DFT results

1. Ni3Bi2S2 (space group C2/m), r2SCAN structure, axes c < b < a: PBEsol resistivity-mean free path product ρλ in the constant-λ approximation (from the orientationally averaged conductivity) 20.9 ×10⁻¹⁶ Ω m²